Computed values

Tris(methylcyclopentadienyl)yttrium adsorbed on a full inhibitor layer of butanethiol (bound by BuSH + OH* → C4H9S* + H2O; 3.3 per nm²) on a-HfO2 with a surface OH coverage of 6.7 per nm² (surface cell area 1.19 nm², p = 10 Pa) was studied in transition-state theory on optB88-vdW//r²SCAN+rVV10 (remark: not checked against measurements; crowded by its periodic images; one patch of a glass that a learned potential made; with estimated vibrations), where its log10 θeq of the intact molecule at 250 °C, neglecting reactions equals -3.0.

Within transition-state theory on rev-vdW-DF2//r²SCAN+rVV10, (ethylcyclopentadienyl)(pyrrolyl)ruthenium adsorbed on a full inhibitor layer of acetic acid (bound by AcOH → C2H3O2* + ½ H2; 5.6 per nm²) on clean TiN(100) (surface cell area 1.78 nm², p = 10 Pa) (remark: not checked against measurements; its electronic state is in doubt; with estimated vibrations) is found to have a log10 θeq of the intact molecule at 250 °C, neglecting reactions of -10.4.

Within transition-state theory on rev-vdW-DF2//r²SCAN+rVV10, H2 adsorbed on a full inhibitor layer of trimethylamine (bound by NMe3 → C3H8N* + ½ H2; 3.3 per nm²) on clean Mo(110) (surface cell area 1.54 nm², p = 10 Pa) (remark: r2SCAN+rVV10 missed its lab check on layers' densities and losses) is found to have a log10 θeq of the intact molecule at 250 °C, neglecting reactions of -7.6.

Within transition-state theory on r²SCAN+rVV10, WF6 adsorbed on a full inhibitor layer of bis(dimethylamino)dimethylsilane (bound by SiMe2(NMe2)2 → SiC4H12N* + C2H6N*; 1.3 per nm²) on bare W(110) (1.48 nm² cell, gas at 10 Pa) (remark: not checked against measurements; the inhibitors move aside, over an unknown barrier; with estimated vibrations) is found to have a log10 θeq of the intact molecule at 400 °C, neglecting reactions of -4.9.

Within transition-state theory on ωB97M-V//r²SCAN+rVV10, bis(cyclopentadienyl)ruthenium adsorbed on dried amorphous SiO2, with strained, exposed Si and 1.4 free OH per nm² (1.45 nm² cell, gas at 10 Pa) (remark: not checked against measurements; one patch of a glass that a learned potential made; the slab has a lower form) is found to have a log10 θeq of the intact molecule at 250 °C, neglecting reactions of -5.1.

Tetrakis(dimethylamido)hafnium adsorbed on a full inhibitor layer of aniline (bound by aniline → C6H6N* + ½ H2; 3.9 per nm²), less one molecule per cell, on uncovered cubic TaN(100) in a distorted form (surface cell area 1.54 nm², p = 10 Pa) was studied in transition-state theory on r²SCAN+rVV10 (remark: not checked against measurements; its electronic state is in doubt; the ideal slab's distortion is peculiar to this cell; with estimated vibrations), where its log10 θeq of the intact molecule at 250 °C, neglecting reactions equals -4.6.

Within transition-state theory on r²SCAN+rVV10, tricarbonyl(trimethylenemethane)ruthenium adsorbed on a full inhibitor layer of butylamine (bound by BuNH2 → C4H10N* + ½ H2; 2.5 per nm²) on clean Ru(0001) (surface cell area 1.57 nm², p = 10 Pa) (remark: not checked against measurements; it binds more strongly between the inhibitors; with estimated vibrations) is found to have a log10 θeq of the intact molecule at 250 °C, neglecting reactions of -8.4.

Within transition-state theory on rev-vdW-DF2//r²SCAN+rVV10, H2O adsorbed on a full inhibitor layer of ethanol (bound by EtOH + OH* → C2H5O* + H2O; 5.6 per nm²) on Cu2O(100) with bridging OH at an areal density of 5.6/nm², standing in for copper's native oxide (surface cell area 1.43 nm², p = 10 Pa) (remark: r2SCAN+rVV10 missed its lab check on layers' densities and losses) is found to have a log10 θeq of the intact molecule at 250 °C, neglecting reactions of -10.8.

MoCl5 adsorbed on a full inhibitor layer of trimethoxy(propyl)silane (bound by Si(nPr)(OMe)3 + H* → SiC5H13O2* + CH4O; 2.0 per nm²) on amorphous WO3 with 4.1 OH/nm² (model of the native oxide on W) (surface cell area 1.46 nm², p = 10 Pa) was studied in transition-state theory on r²SCAN+rVV10 (remark: not checked against measurements; one patch of a glass that a learned potential made; with estimated vibrations), where its log10 θeq of the intact molecule at 400 °C, neglecting reactions equals -9.4.

Within transition-state theory on rev-vdW-DF2//r²SCAN+rVV10, tetrakis(dimethylamido)hafnium adsorbed on a full inhibitor layer of bis(dimethylamino)dimethylsilane (bound by SiMe2(NMe2)2 + H* → SiC4H12N* + C2H7N; 2.0 per nm²), less one molecule per cell, on Mo native oxide, modeled as a-MoO3 with 4.1 OH/nm² (surface cell area 1.46 nm², p = 10 Pa) (remark: not checked against measurements; its electronic state is in doubt; one patch of a glass that a learned potential made; with estimated vibrations) is found to have a log10 θeq of the intact molecule at 250 °C, neglecting reactions of -2.1.

Within transition-state theory on optB88-vdW//r²SCAN+rVV10, HfCl4 adsorbed on a full inhibitor layer of benzoic acid (bound by PhCOOH → C7H5O2* + ½ H2; 5.4 per nm²), less one molecule per cell, on bare Cu(111) (1.48 nm² cell, gas at 10 Pa) (remark: not checked against measurements; with estimated vibrations) is found to have a log10 θeq of the intact molecule at 250 °C, neglecting reactions of -9.0.

Within transition-state theory on optB88-vdW//r²SCAN+rVV10, (cyclopentadienyl)tris(dimethylamido)hafnium adsorbed on NH2/H-terminated Si(100)-(2×1) (one of each per dimer, all NH2 on the same side of the dimer row) (surface cell area 1.18 nm², p = 10 Pa) (remark: not checked against measurements) is found to have a log10 θeq of the intact molecule at 250 °C, neglecting reactions of -7.4.

Tricarbonyl(trimethylenemethane)ruthenium adsorbed on a full inhibitor layer of phenol (bound by phenol → C6H5O* + H*; 1.7 per nm²), less one molecule per cell, on amorphous Si3N4 with 4.3 NH2 and 4.3 NH per 100 Å² of surface (surface cell area 1.16 nm², p = 10 Pa) was studied in transition-state theory on rev-vdW-DF2//r²SCAN+rVV10 (remark: not checked against measurements; one patch of a glass that a learned potential made; the slab has a lower form; with estimated vibrations), where its log10 θeq of the intact molecule at 250 °C, neglecting reactions equals -8.2.

Within transition-state theory on rev-vdW-DF2//r²SCAN+rVV10, (ethylcyclopentadienyl)(pyrrolyl)ruthenium adsorbed on bare Pt(111) (1.07 nm² cell, gas at 10 Pa) (remark: this method missed its lab check on desorption; a lower, reacted state exists; its electronic state is in doubt) is found to have a log10 θeq of the intact molecule at 250 °C, neglecting reactions of 0.0.

Bis(acetylacetonato)dioxomolybdenum adsorbed on a full inhibitor layer of aniline (bound by aniline + OH* → C6H6N* + H2O; 4.5 per nm²), less one molecule per cell, on amorphous Al2O3 with 7.2 OH per nm² (1.11 nm² cell, gas at 10 Pa) was studied in transition-state theory on r²SCAN+rVV10 (remark: not checked against measurements; crowded by its periodic images; one patch of a glass that a learned potential made; the slab has a lower form; with estimated vibrations), where its log10 θeq of the intact molecule at 250 °C, neglecting reactions equals -7.3.

H2 adsorbed on wurtzite CoO(0001) with 5.7 bridging OH per nm² (a model of cobalt's native oxide), carrying the product of Ru(tmm)(CO)3 → C7H5O3Ru* + H* (by C-H scission, and then H2O leaves to the gas, taking the surface's OH with it) (surface cell area 1.40 nm², p = 10 Pa) was studied in transition-state theory on HSE06-D3(BJ)//r²SCAN+rVV10 (remark: not checked against measurements; the precursor's own reaction is doubtful), where its log10 θeq of the intact molecule at 250 °C, neglecting reactions equals -7.2.

Within transition-state theory on optB88-vdW//r²SCAN+rVV10, bis(ethylcyclopentadienyl)ruthenium adsorbed on a full inhibitor layer of aniline (bound by aniline → aniline*; 1.3 per nm²), less one molecule per cell, on clean Ir(111) (surface cell area 1.59 nm², p = 10 Pa) (remark: not checked against measurements; with estimated vibrations) is found to have a log10 θeq of the intact molecule at 250 °C, neglecting reactions of -2.6.